PBE+D3(BJ) run on berndtite (SnS2) (No. 164), +1% uniaxial strain along [1-100] finished: strain energy = 0.759 meV atom⁻¹, uniaxial stress σ (positive in tension) = 1.119 GPa